Calculated properties

compound & space group & theory & remark & maximum zone-center phonon frequency (no LO-TO splitting) [1/cm] \\
\hline
NbS$_{2}$Cl$_{2}$ & No. 12 & r2SCAN+D3(BJ) & without LO-TO splitting & 603 \\